Calculated properties

## B-Nb2O5, interstitial P
DD-RSH-CAM results
remark: a lower state may be missing; an unsure finite-size correction; this method missed its lab check on levels
300 K emission peak width (FWHM) for capture of a VBM hole by the +4 charge state: 0.78 eV

## amorphous Al2O3 with 7.2 OH per nm², reaction O-H* + WCl5 → O-WCl4* + HCl at a full inhibitor layer of aniline (bound by aniline + OH* → C6H6N* + H2O; 4.5 per nm²), less one molecule per cell,, 1.11 nm² cell, gas at 10 Pa
transition-state theory on rev-vdW-DF2//r²SCAN+rVV10 results
remark: not checked against measurements; a surface atom is drawn up, over an unknown barrier; an unconfirmed saddle; one patch of a glass that a learned potential made; the slab has a lower form; with estimated vibrations
log10(k/s⁻¹) from the adsorbed state at 400 °C: -1.0

## aqueous cleavage of the Zr-O bond of Zr(OH)3-OSi(OH)3 (a cluster model of a silicate of Zr) by acid hydrolysis with H3O⁺, 3 further explicit waters, etchant at 1 mol/L, hydrolysis
r²SCAN-D4/SMD//B3LYP-D4 results
remark: this method missed its lab check; the metal has fewer neighbors than in many solids, so may react far more easily than its film; the metal may hold too few waters; ωB97M-V's barriers on metals are below measured ones; forms with a further bridge, which can be much lower, were left out
free energy of activation ΔG_act (25 °C, max. rise from reactants or any prior minimum): 57.0 kJ/mol
log10 of the per-bond transition state theory rate in s⁻¹ at 25 °C in 1 M etchant: 2.8

## tetragonal polymorph of ZrO2 (P42/nmc) with cerium replacing 6.25% of the host cations, clamped to the polar phase's (111) plane at 0% biaxial strain, in its own lowest orientation, one quasi-random Zr30Ce2O64 cell
r²SCAN results
remark: the same calculation in r2SCAN+rVV10 missed its lab check
energy relative to the polar orthorhombic Pca2_1 film: 21.8 meV per formula unit